- SiO$_{2}$ etching by aqueous OH⁻ plus N(CH$_{3}$)$_{4}$⁺ (cluster Si(OSiH$_{3}$)$_{2}$F-OSiH$_{3}$, Si-O bond broken), reactants plus 3 explicit H2O, preformed etchant complex conc. 1 M, associative mechanism: ωB97M-V/SMD//B3LYP-D4 (remark: this method missed its lab check) gas-phase electronic energy component of the Gibbs free energy of activation at 25 °C 43.4 kJ mol⁻¹, implicit solvation contribution to the free energy barrier at 25 °C 7.1 kJ mol⁻¹, zero-point energy contribution to the Gibbs free energy of activation at 25 °C -4.0 kJ mol⁻¹, thermal enthalpy contribution to the Gibbs free energy of activation at 25 °C -1.2 kJ mol⁻¹, −TΔ‡S (25 °C) 1.2 kJ mol⁻¹
- complex ion [Ir(NH$_{3}$)$_{4}$(H$_{2}$O)$_{2}$]⁴⁺ dissolved in water, octahedral, S = 1/2: B3LYP-D4/C-PCM with 12 explicit outer waters d$_{av}$(Ir–N$_{ammine}$) 2.085 Å, d$_{avg}$(Ir–OH₂) 2.113 Å, hydrogen-bond number N$_{HB}$ (donor: solute, acceptor: outer waters) 8, hydrogen-bond number N$_{HB}$ (donor: outer waters, acceptor: solute) 1
- SiF adlayer on the Si-terminated TaSi$_{2}$(10$\bar{1}$2) surface, slab area 1.53 × 10⁻¹⁴ cm² per cell: rev-vdW-DF2 (remark: the surface itself rearranges) work function for an areal density of 11.8 adsorbates per nm² 6.22 eV, average net Bader charge on each adsorbate at 11.8 nm^-2 -0.07 e, work function for an areal density of 13.1 adsorbates per nm² 6.33 eV, average net Bader charge on each adsorbate at 13.1 nm^-2 -0.09 e
- one Al atom on free-standing monolayer 1H-WSe2 with one Se vacancy in the upper face: HSE06+rVV10 on r²SCAN+rVV10 geometries (remark: not checked against measurements; assumes that the spin changes freely) E$_{b}$(top→bottom) through the sheet, referenced to the landing site 3.43 eV, E$_{b}$(bottom→top) through the sheet, referenced to the landing site 2.16 eV
- ionizing collision of an electron with a free GeHFCl molecule producing GeHF + Cl⁺ + 2e: ωB97M-V//ωB97X-D3(BJ) (remark: not checked against measurements) thermochemical reaction threshold ΔE(0 K) 15.50 eV
- BH(NCO)⁺ formation from gas-phase BH$_{2}$(NCO) (e⁻ + BH$_{2}$(NCO) → BH(NCO)⁺ + H + 2e⁻): PBE0-D3(BJ)//ωB97X-D3(BJ) (remark: not checked against measurements) thermochemical reaction threshold ΔE(0 K) 11.28 eV
- OH-terminated amorphous SiO$_{2}$ (4.1 OH nm⁻²), reaction O-H* + Ru(cymene)(chd) → O-Ru(chd)(cymene·H)* (Ru(cymene)(chd) = (1,3-cyclohexadiene)(p-cymene)ruthenium) at a full inhibitor layer of bis(dimethylamino)dimethylsilane (bound by SiMe2(NMe2)2 + H* → SiC4H12N* + C2H7N; 2.1 per nm²), 1.45 nm² of surface per supercell: r²SCAN+rVV10 (remark: not checked against measurements; from a constrained structure, not a true saddle; one patch of a glass that a learned potential made; the slab has a lower form) energy of the transition state with respect to the separated reactants 1.38 eV, surface reaction barrier starting from the adsorbed state 2.21 eV, transition-state energy difference between the inhibited and uninhibited surfaces (inhibited − uninhibited, each at its best site) 1.09 eV
- originally adsorbate-free Si(100) with buckled dimer rows in p(2×2) order, with 16.9 F nm⁻² added by adsorption, reaction HF(g) → F(surface) + 1/2 H2(g), periodic surface cell, 1.18 nm² in area: HSE06//r²SCAN+rVV10 (remark: r2SCAN+rVV10 missed its lab check on metals; a rebuilt layer, which a real surface needn't reach) mean reaction energy between zero coverage and this coverage -1.44 eV